First-principles data

formula  space group  case  method  calculated band gap [eV]
Nb3AgS6  P-62m  -  vdW-DF3-opt2  0.00
Cs2CaGeF6  Fm-3m  -  DFT-HSE06  6.09
Ga3Li2  P4/mbm  -  DFT-PBEsol  0.00
Ac3GaO6  P21/c  -  DD-r²SCANH with spin-orbit coupling  5.84
PtYAs  F-43m  -  DFT-r2SCAN  0.00
NbNaOCl4  C2  -  GW (G0W0 from r²SCAN)  4.72
NaSrP  P4/nmm  -  DFT-HSE06  1.85
Ca3MgGe5O14  P321  -  DFT-r2SCAN  3.82
RbBrCl2  Pnma  -  r²SCAN+rVV10  2.85
SrBa2Si  I-4  -  DFT-r2SCAN  0.00
HfSrS3  Pnma  start: r²SCAN  GW (G0W0 from r²SCAN)  1.84
ScNb2O2N3  Cmcm  -  DFT-r2SCAN  1.33
NH4NO2  Imm2  -  DD-r²SCANH  8.02
TlSbTe2  P63/mmc  -  HSE06 with spin-orbit coupling  0.00
MgSrAsF  P4/nmm  -  DFT-HSE06  2.16
Rb3Ca2Cl7  I4/mmm  -  DFT-HSE06  6.33